4H-SiC (P63mc), F on C's site, 4H polytype, charge +3, on the C site with 4 Si at 1.88 to 1.90 Å
functional: r²SCAN
remark: such values missed their lab check
initial-state C 1s core-level binding-energy shift relative to the perfect crystal, averaged over 3 atoms 2.9 Å from the defect center: 1.29 eV
initial-state C 1s core-level binding-energy shift relative to the perfect crystal, averaged over 5 atoms 3.1 Å from the defect center: 1.44 eV
initial-state C 1s core-level binding-energy shift relative to the perfect crystal, averaged over 4 atoms 3.2 Å from the defect center: 1.48 eV

diamond (C), (C_i + H_i) complex, charge state +1
functional: r²SCAN
remark: such values missed their lab check
initial-state ΔBE(C 1s) vs. defect-free crystal (single atom at r = 2.1 Å from defect center): 0.75 eV
initial-state C 1s core-level binding-energy shift relative to the perfect crystal, averaged over 2 atoms 2.2 Å from the defect center: 0.98 eV
initial-state C 1s core-level binding-energy shift relative to the perfect crystal, averaged over 2 atoms 2.7 Å from the defect center (3rd highest value among 3 site types at that distance): 0.61 eV
initial-state C 1s core-level binding-energy shift relative to the perfect crystal, averaged over 2 atoms 2.7 Å from the defect center (2nd highest value among 3 site types at that distance): 1.08 eV
C 1s binding energy shift from the defect-free crystal in the initial-state approximation, for one atom 2.7 Å from the defect centre (highest value of 3 site types at this distance): 1.16 eV
initial-state ΔBE(C 1s) vs. defect-free crystal (single atom at r = 2.8 Å from defect center): 0.65 eV